Simulation summary

1. AgInMg2Se4 in I-42m, Sr substituting for Ag: HSE transition level ε(1+/0) measured from the VBM 2.18 eV, transition level ε(1+/0) measured down from the CBM 0.04 eV